Formula & Case & Theory & Remark & log10 k_uni (s⁻¹) in the high-pressure limit at 200 °C & log10 k_uni (s⁻¹) in the high-pressure limit at 300 °C & log10 k_uni (s⁻¹) in the high-pressure limit at 400 °C \\
\hline
gas-phase reaction SiH3(NEt2) → SiH(NEt2) + H2 & - & transition-state theory on r²SCAN-D4//PBE0-D3(BJ) & not checked against measurements & -12.9 & -8.3 & -5.0 \\
the gas-phase reaction ZnH(hmds) → Zn + SiMe3(NHSiMe3) & hmds: bis(trimethylsilyl)amido & transition-state theory on ωB97M(2)//PBE0-D3(BJ) & not checked against measurements & -19.5 & -13.7 & -9.6 \\
the gas-phase reaction SiF3(OtBu) → SiF3(OH) + Me2C=CH2 & - & transition-state theory on ωB97M(2)//PBE0-D3(BJ) & not checked against measurements & -8.8 & -4.7 & -1.9 \\
gas-phase reaction Ge(OtBu)4 → Ge(OH)(OtBu)3 + Me2C=CH2 & - & transition-state theory on PBE0-D3(BJ) & not checked against measurements & -10.2 & -5.9 & -2.8 \\
gas-phase reaction NbH(NMe2)4 → Nb(NMe2)3 + HNMe2 & - & transition-state theory on r²SCAN-D4//PBE0-D3(BJ) & not checked against measurements; the saddle lies below the separated products; the products need a change of spin & -3.8 & -0.9 & 1.2 \\
gas-phase reaction ZnMe(nBu) → ZnHMe + C4H8 & C4H8: 1-butene & transition-state theory on r²SCAN-D4//PBE0-D3(BJ) & not checked against measurements & -5.8 & -2.6 & -0.2 \\
gas-phase reaction GaH2(NEtMe) → GaH3 + MeN=CHMe & - & transition-state theory on PBE0-D3(BJ) & not checked against measurements & -2.9 & -0.1 & 1.8 \\
gas-phase reaction SiH3(OMe) → SiH2 + MeOH & - & transition-state theory on ωB97M-V//PBE0-D3(BJ) & not checked against measurements & -21.6 & -15.5 & -11.1 \\
gas-phase reaction GaCl2(NHMe) → GaHCl2 + HN=CH2 & - & transition-state theory on PBE0-D3(BJ) & not checked against measurements & -7.5 & -4.0 & -1.5 \\
the gas-phase reaction B(NHtBu)3 → B(NH2)(NHtBu)2 + Me2C=CH2 & - & transition-state theory on PBE0-D3(BJ) & not checked against measurements & -17.8 & -12.4 & -8.6 \\
the gas-phase reaction Ti(NiPr2)(OMe)3 → TiH(OMe)3 + iPrN=CMe2 & - & transition-state theory on PBE0-D3(BJ) & not checked against measurements & -7.4 & -3.8 & -1.3 \\
gas-phase reaction SiMe3(nPr) → SiHMe3 + propene & - & transition-state theory on ωB97M(2)//PBE0-D3(BJ) & not checked against measurements & -27.2 & -20.1 & -15.1 \\